First-principles data

Q: What does r2SCAN-D4//ωB97X-D3(BJ) give for the gas-phase dissociative ionization e⁻ + Pt(NH2)(acac) → Pt(NH2)⁺ + acac + 2 e⁻ (acac: acetylacetonato) (remark: not checked against measurements)?
A: The thermochemical threshold energy at 0 K is 12.28 eV.

Task: estimate the CCSD(T)//ωB97X-D3(BJ) result for the gas-phase dissociative electron attachment e⁻ + GeCl3(SMe) → GeCl3 + SMe⁻ (remark: not checked against measurements).
Answer: thermochemical threshold energy at 0 K 1.33 eV

Task: estimate the PBE0-D3(BJ)//ωB97X-D3(BJ) result for the gas-phase dissociative ionization e⁻ + Fe(C2Me2)(CO)4 → Fe(CO)4⁺ + MeC≡CMe + 2 e⁻ (C2Me2: 2-butyne) (remark: not checked against measurements; the double hybrid and the other functionals disagree; a ground state's spin is unsure).
Answer: thermochemical threshold energy at 0 K 8.33 eV

Q: What does CCSD(T)//ωB97X-D3(BJ) give for the gas-phase dissociative ionization e⁻ + W(CO)3(PH3) → W(CO)2(PH3) + CO⁺ + 2 e⁻ (remark: not checked against measurements)?
A: The thermochemical threshold energy at 0 K is 16.22 eV.

Q: What does ωB97M-V//ωB97X-D3(BJ) give for the gas-phase dissociative ionization e⁻ + YCl2(NHtBu) → YCl2⁺ + NHtBu + 2 e⁻ (remark: not checked against measurements)?
A: The thermochemical threshold energy at 0 K is 10.71 eV.

Task: estimate the PBE0-D3(BJ)//ωB97X-D3(BJ) result for the gas-phase dissociative electron attachment e⁻ + Zr(OMe)4(PH3) → Zr(OMe)3(PH3)⁻ (as loosely held pieces) + OCH3 (remark: not checked against measurements).
Answer: thermochemical threshold energy at 0 K 4.39 eV

Task: estimate the ωB97M-V//ωB97X-D3(BJ) result for the gas-phase ion-pair formation e⁻ + Co(CO)2(NO)(py) → Co(CO)(NO)(py)⁻ + CO⁺ + e⁻ (py: pyridine) (remark: not checked against measurements; the double hybrid and the other functionals disagree; spin-contaminated).
Answer: thermochemical threshold energy at 0 K 14.33 eV

Q: What does CCSD(T)//ωB97X-D3(BJ) give for Cl⁺ fragment ion production via e⁻ + TaCl<sub>4</sub>Br → TaCl<sub>3</sub>Br + Cl⁺ + 2e⁻ in the gas phase (remark: not checked against measurements)?
A: The thermochemical threshold energy at 0 K is 16.48 eV.

Q: What does CCSD(T)//ωB97X-D3(BJ) give for the gas-phase dissociative ionization e⁻ + PtCp(OH) → Pt(OH)⁺ + Cp + 2 e⁻ (remark: not checked against measurements)?
A: The thermochemical threshold energy at 0 K is 12.93 eV.

Task: estimate the ωB97M-V//ωB97X-D3(BJ) result for the gas-phase ion-pair formation e⁻ + Si(NMe2)(OEt) → Si(OEt)⁻ + NMe2⁺ (rearranged) + e⁻ (remark: not checked against measurements).
Answer: thermochemical threshold energy at 0 K 9.41 eV

Task: estimate the CCSD(T)//ωB97X-D3(BJ) result for the gas-phase dissociative electron attachment e⁻ + CrCp(OH) → Cr(OH)⁻ + Cp (remark: not checked against measurements).
Answer: thermochemical threshold energy at 0 K 2.77 eV

Q: What does PBE0-D3(BJ)//ωB97X-D3(BJ) give for the gas-phase dissociative ionization e⁻ + MnCp(C2Me2)(CO) → MnCp(C2Me2) + CO⁺ + 2 e⁻ (C2Me2: 2-butyne) (remark: not checked against measurements; a ground state's spin is unsure)?
A: The thermochemical threshold energy at 0 K is 14.41 eV.

Task: estimate the CCSD(T)//ωB97X-D3(BJ) result for the gas-phase ion-pair formation e⁻ + ZrCl3(NMe2) → ZrCl3⁻ + NMe2⁺ (rearranged) + e⁻ (remark: not checked against measurements; a ground state's spin is unsure).
Answer: thermochemical threshold energy at 0 K 8.27 eV

Q: What does r2SCAN-D4//ωB97X-D3(BJ) give for the gas-phase dissociative electron attachment e⁻ + SeCl(NEt2) → SeCl + NEt2⁻ (remark: not checked against measurements)?
A: The thermochemical threshold energy at 0 K is 1.57 eV.

Task: estimate the B2GP-PLYP-D3(BJ)//ωB97X-D3(BJ) result for the gas-phase ion-pair formation e⁻ + Hf(OMe)3(OSiMe3) → Hf(OMe)3⁺ + OSiMe3⁻ + e⁻ (remark: not checked against measurements).
Answer: thermochemical threshold energy at 0 K 9.05 eV

Task: estimate the CCSD(T)//ωB97X-D3(BJ) result for the gas-phase dissociative electron attachment e⁻ + AlMe3(thf) → AlMe3⁻ + THF (thf: tetrahydrofuran) (remark: not checked against measurements).
Answer: thermochemical threshold energy at 0 K 1.04 eV

Task: estimate the CCSD(T)//ωB97X-D3(BJ) result for the gas-phase ion-pair formation e⁻ + MoMeCl5 → MoMeCl4⁺ (rearranged) + Cl⁻ + e⁻ (remark: not checked against measurements; some of this molecule's thresholds have a large triples correction).
Answer: thermochemical threshold energy at 0 K 6.04 eV

Q: What does r2SCAN-D4//ωB97X-D3(BJ) give for Cl⁺ fragment ion production via e⁻ + PCl<sub>2</sub>(NiPr<sub>2</sub>) → PCl(NiPr<sub>2</sub>) + Cl⁺ + 2e⁻ in the gas phase (remark: not checked against measurements)?
A: The thermochemical threshold energy at 0 K is 16.48 eV.